First-principles data

At the rev-vdW-DF2//r2SCAN+rVV10 level, the etch step (*O)3SiF + HF(g) → (*O)2SiF2 + *OH (HF breaking the Si-O back bond) on amorphous SiO2 with 4.1 OH per nm² (at a site where one Si atom starts bonded to F at 1.58, O at 1.60, O at 1.61, O at 1.63 Å, 1.45 nm² cell) (remark: r2SCAN+rVV10 missed its lab check on barriers; one patch of a glass that a learned potential made; one site of one small amorphous model; the reference surface relaxed to a lower form; the surface is metastable, as it has a lower form) shows an energy barrier from the adsorbed state of 1.22 eV, a transition-state energy vs. reactants at infinite separation of 0.79 eV and an Eb,rev of 2.09 eV.
At the optB88-vdW//r2SCAN+rVV10 level, the reaction toluidine → C7H8N* + H* (by N-H scission; toluidine = p-toluidine) on bare Ru(0001) slab (1.01 nm² cell) (remark: r2SCAN+rVV10 missed its lab check on barriers) shows a reaction barrier from the adsorbed state of 0.96 eV and an ETS − E(separated reactants) of -1.90 eV.
According to rev-vdW-DF2//r2SCAN+rVV10, the reaction O-H* + HfCp2Me2 → O-Hf(C5H5)2Me* + CH4 (HfCp2Me2 = bis(cyclopentadienyl)dimethylhafnium) on amorphous WO3 with 4.1 OH per nm² (a model of tungsten's native oxide) (1.46 nm² cell) (remark: r2SCAN+rVV10 missed its lab check on barriers; a lower path may exist; one patch of a glass that a learned potential made) has a reaction barrier from the adsorbed state of 0.12 eV and an ETS − E(separated reactants) of -0.71 eV.
At the RPBE//r2SCAN+rVV10 level, the reaction AsH3(g) + H* → AsH2* + H2(g) (exchange with a surface group; the two bonds swap partners) at a surface Ge atom next to Si on H-passivated Si(001)-(2×1) (2.36 nm² cell) (remark: not checked against measurements) shows an energy barrier measured from the adsorbed state of 1.71 eV, a saddle-point energy relative to the separated reactants of 1.87 eV, an Ea,rev (from adsorbed products) of 2.13 eV and an overall energy barrier including desorption (largest rise from any state to a later one) of 1.87 eV.